PBEsol on r2SCAN+rVV10 geometries run on 8-formula-unit anatase TiO2 cell containing 2 Bi_Ti and 1 oxygen vacancy (V_O), lowest arrangement found, stress-free, space group P-1, the ideal anatase cell's axes a ≤ b (remark: not checked against measurements; the anatase cell is probably only metastable) finished: mean Born effective charge of O along a = -2.75 e, mean Born effective charge of O along b = -3.02 e, mean Born effective charge of O along c = -2.81 e
PBEsol on r2SCAN+rVV10 geometries run on rutile TiO2 with 2 Ga_Ti and 1 V_O per 8-f.u. cell, lowest arrangement found, (001) film at 0% biaxial strain, space group Cm, the ideal rutile cell's axes a ≤ b (remark: not checked against measurements) finished: mean Born effective charge of O along a = -2.75 e, mean Born effective charge of O along b = -2.75 e, mean Born effective charge of O along c = -3.19 e
PBEsol on r2SCAN+rVV10 geometries run on rutile TiO2 with 1 Ti replaced by In and 1 interstitial lithium in a supercell of 8 formula units, lowest arrangement found, stress-free, space group P1, the ideal rutile cell's axes a ≤ b (remark: not checked against measurements) finished: mean Born effective charge of O along a = -2.65 e, mean Born effective charge of O along b = -2.84 e, mean Born effective charge of O along c = -3.35 e, mean Born effective charge of Li along a = 0.94 e, mean Born effective charge of Li along b = 1.13 e, mean Born effective charge of Li along c = 0.89 e
PBEsol on r2SCAN+rVV10 geometries run on anatase TiO2 with 1 Y for Ti and 1 Cl for O in 8 formula units, lowest arrangement found, stress-free, space group Cm, the ideal anatase cell's axes a ≤ b (remark: not checked against measurements; functionals give different space groups) finished: mean Born effective charge of O along a = -2.83 e, mean Born effective charge of O along b = -2.99 e, mean Born effective charge of O along c = -2.81 e, mean Born effective charge of Cl along a = -2.05 e, mean Born effective charge of Cl along b = -0.51 e, mean Born effective charge of Cl along c = -0.72 e
PBEsol on r2SCAN+rVV10 geometries run on rutile TiO2 with 1 Ti replaced by Si in a supercell of 8 formula units, (110) film clamped to the lattice of IrO2, space group Cm, the ideal rutile cell's axes a ≤ b (remark: not checked against measurements; for one orientation of the dopants) finished: mean Born effective charge of O along a = -2.93 e, mean Born effective charge of O along b = -2.93 e, mean Born effective charge of O along c = -2.92 e
PBEsol on r2SCAN+rVV10 geometries run on TiO2/ZrO2 superlattice (rutile phase, (001) stacking), 2 and 1 cation planes in turn, stress-free, space group C2/c, the ideal rutile cell's axes a ≤ b (remark: not checked against measurements; the rutile cell can't hold a distortion that may lower it; its symmetry isn't settled) finished: mean Born effective charge of O along a = -3.01 e, mean Born effective charge of O along b = -3.01 e, mean Born effective charge of O along c = -3.56 e
PBEsol on r2SCAN+rVV10 geometries run on Ba2HfO4 member of the Ruddlesden-Popper homologous series, (001) film at +2% biaxial strain, space group I4/mmm, the ideal Ruddlesden-Popper cell's axes a ≤ b (remark: not checked against measurements; functionals give different space groups) finished: mean Born effective charge of O along a = -2.66 e, mean Born effective charge of O along b = -2.66 e, mean Born effective charge of O along c = -2.81 e
PBEsol on r2SCAN+rVV10 geometries run on TiO2/HfO2 superlattice (rutile phase, (110) stacking), 1 and 3 cation planes in turn, stress-free, space group Pm, the ideal rutile cell's axes a ≤ b (remark: not checked against measurements) finished: mean Born effective charge of O along a = -2.70 e, mean Born effective charge of O along b = -2.70 e, mean Born effective charge of O along c = -3.10 e